{"formula": "the gas-phase ligand exchange Si(CH3)3(N(CH3)2) + AlH3 → SiH(CH3)2(N(CH3)2) + AlH2(CH3)", "xc": "ωB97M-V//ωB97X-D3(BJ)", "Eckart transmission coefficient for the highest-energy transition state at 100 °C": 1, "Eckart transmission coefficient for the highest-energy transition state at 200 °C": 1, "Eckart transmission coefficient for the highest-energy transition state at 300 °C": 1, "Eckart transmission coefficient for the highest-energy transition state at 400 °C": 1}
{"formula": "low-density a-InGaZnO4 model with ρ = 4.75 g·cm⁻³", "case": "Ga atom (bonded to 4 O; 3.51 Å from the defect) at an O vacancy (charge 0; the missing O was bonded to 2 Ga and 1 Zn; nearest metals Zn at 1.3 Å, Ga at 1.6 Å, Ga at 1.7 Å, Ga at 3.5 Å and In at 3.8 Å)", "xc": "HSE06 on r2SCAN geometries", "remark": "such values missed their lab check; a learned potential made the glass; the sign means little, as η is near 1", "⁷¹Ga QCC (C_Q) [MHz]": 12.0}
{"formula": "gas-phase ion-pair formation e⁻ + AsH2(NEt2) → AsH(NEt2)⁺ + H⁻ + e⁻", "xc": "ωB97M-V//ωB97X-D3(BJ)", "remark": "not checked against measurements", "0 K thermochemical threshold energy [eV]": 8.62}
{"formula": "CH2C on the Si-terminated (10-12) surface of TaSi2", "xc": "optB88-vdW//rev-vdW-DF2", "remark": "the same calculation in rev-vdW-DF2 missed its lab check", "E_f (vs. CH4(g), H2(g)) [eV]": 1.81}
{"formula": "NH + N channel of gas-phase N2H dissociation", "case": "parent molecule: diazenyl radical", "xc": "ωB97M-V//ωB97X-D3(BJ)", "remark": "not checked against measurements; the neutral has a lower form", "bond dissociation energy at 0 K [eV]": 6.06}
{"formula": "GeH2(GeH3)-GeH3 + NH3 reaction in water (Ge-Ge cleavage, Ge cluster model)", "case": "3 further explicit waters, etchant at 1 mol/L, direct path with no adduct", "xc": "ωB97M-V/C-PCM//B3LYP-D4", "remark": "this method missed its lab check; the change with temperature is unreliable; ωB97M-V's barriers for Ge and SiGe are far above those from measured etch rates", "base-10 logarithm of the per-bond Eyring rate in s⁻¹ at 80 °C and an etchant concentration of 1 mol L⁻¹": -12.8}
{"formula": "Ru", "sg": "P6_3/mmc", "case": "cubic stacking inclusion, four layers thick, on (0001), both faces together", "xc": "PBEsol on r2SCAN geometries", "remark": "not checked against measurements", "planar fault energy [mJ/m²]": 1318}
{"formula": "aqueous-phase rupture of the Ge–N linkage in Ge(OH)3-NH2, a molecular model of surface-oxidised germanium nitride, by water alone", "case": "3 further explicit waters, in pure water, associative path", "xc": "ωB97M-V/SMD//B3LYP-D4", "remark": "this method missed its lab check", "Gibbs free energy of the reactant complex relative to the separated reactants at 25 °C [kJ mol⁻¹]": 10.3, "first transition-state Gibbs energy referenced to infinitely separated reactants (germanium–oxygen bond formation and 2 hydrogen transfers, 25 °C) [kJ mol⁻¹]": 44.8, "relative Gibbs energy of the intermediate adduct (25 °C, separated reactants taken as zero) [kJ mol⁻¹]": -15.0, "ΔG of TS2 vs. separated reactants (Ge–N cleavage, 25 °C) [kJ mol⁻¹]": 5.3, "Gibbs free energy change from the separated reactants to the product complex at 25 °C [kJ mol⁻¹]": -11.8}
{"formula": "dried amorphous SiO2, with strained, exposed Si and 1.4 free OH per nm²", "case": "Cl atom (in Cl3Hf; bonded to Hf; one of 3 alike) of the adsorbed product of the step O-H* + HfCl4 → O-HfCl3* + HCl, coverage 0.69 per nm²", "xc": "r2SCAN+rVV10", "remark": "one small patch, and a learned potential made the glass; the surface is metastable, as it has a lower form; the product may have lower forms", "r(Cl-Hf) [Å]": 2.31, "vertical position with respect to the top non-H surface atom prior to adsorption [Å]": 2.7}
{"formula": "Cu2O(100) with 5.6 bridging OH/nm² (model of native copper oxide)", "case": "reaction OH* + aniline → NHPh* + H2O, 1.43 nm² cell, gas at 10 Pa", "xc": "transition-state theory on rev-vdW-DF2//r2SCAN+rVV10", "remark": "not checked against measurements", "Arrhenius activation energy for product desorption into the gas phase at 250 °C [eV]": 0.38, "250 °C desorption rate constant of the gaseous product, as log10(k/s⁻¹)": 11.9}
{"formula": "amorphous In-Ga-O with In:Ga = 1:1", "case": "In atom (bonded to 7 O; 3.38 Å from the defect) at interstitial H (charge +1; as a hydroxyl; nearest metals In at 2.6 Å, In at 2.7 Å, In at 2.7 Å, In at 3.0 Å and Ga at 3.0 Å)", "xc": "LAK on r2SCAN geometries", "remark": "such values missed their lab check, which had only other elements; a learned potential made the glass; includes a lasting rearrangement of the glass", "¹¹⁵In NQCC (C_Q) [MHz]": 166}
{"formula": "monoclinic HfO2", "sg": "P21/c", "case": "W on Hf's site, net spin 2 μB at charge -2 and 1 μB at charge -3, in a metastable form at charge -3", "xc": "hybrid DFT (HSE06)", "remark": "one charge is never the lowest (negative U); the same atoms are lower as another defect; one charge would lose its carrier to a band; such values missed their lab check", "Franck–Condon relaxation energy in charge state -2 after a vertical transition from charge state -3 [eV]": 1.06, "Huang–Rhys factor in charge state -2, starting from the geometry of charge state -3": 37, "energy of the effective phonon mode at charge -2, 1D configuration coordinate for the -2/-3 transition [meV]": 24, "energy of the effective phonon mode at charge -3, 1D configuration coordinate for the -2/-3 transition [meV]": 23}
{"formula": "Hf0.5Zr0.5O2 (Pca2₁) doped with Ti at 6.25% of the cation sublattice", "case": "(111) film at 0% biaxial strain, one quasi-random Hf15Zr15Ti2O64 cell", "xc": "r2SCAN+rVV10", "mean Born effective charge on Ti atoms [e]": 5.24, "mean Born effective charge on Hf atoms [e]": 5.27, "mean Born effective charge on Zr atoms [e]": 5.35, "mean Born effective charge on O atoms [e]": -2.65}
{"formula": "aqueous complexation reaction [Hg(H2O)6]2+ + C2H3N3 = [Hg(C2H3N3)(H2O)5]2+ + H2O", "case": "ligand, in any protonation state: 1,2,4-triazole", "xc": "ωB97M-V/SMD//B3LYP-D4 with 12 explicit outer waters plus a DLPNO-CCSD(T) correction found without them", "remark": "the same calculation in ωB97M-V/SMD missed its lab check; the method's mean absolute error on like measurements is 2.3 log units", "log K for binding at 25 °C": 5.7}
{"formula": "a vacancy of Si in free-standing monolayer MoSi2N4", "xc": "dielectric-dependent range-separated hybrid r2SCAN", "remark": "such values missed their lab check", "(0/1-) level relative to the valence band maximum [eV]": 0.64, "(0/1-) level's depth below the conduction band minimum [eV]": 2.21, "CTL (0/-1) w.r.t. vacuum [eV]": -5.39}
{"formula": "B4-type GaN with 33.3% of its cation sites occupied by Sc, columnar dopant ordering along the c axis", "case": "stress-free, Ga32Sc16N48 cell, lowest unconstrained path found for polarization reversal in 48 formula units", "xc": "r2SCAN+rVV10", "transition-state cell volume normalised by the number of cation sites [Å³]": 24.97, "c/a (TS)": 1.594, "theoretical bandgap energy (at the transition state) [eV]": 2.57}